{"formula": "PtGa(110) surface", "sg": "#198", "xc": "r²SCAN", "surface energy [J/m²]": 1.31}
{"formula": "Ni7Si", "sg": "Fm-3m", "case": "(111) surface", "xc": "PBEsol", "surface energy [J/m²]": 2.20}
{"formula": "SrWN3", "sg": "P1", "case": "(001) surface", "xc": "r²SCAN", "surface energy [J/m²]": 0.80}
{"formula": "Ca4MnO5(101) surface", "sg": "#12", "xc": "r²SCAN+U", "surface energy [J/m²]": 0.77}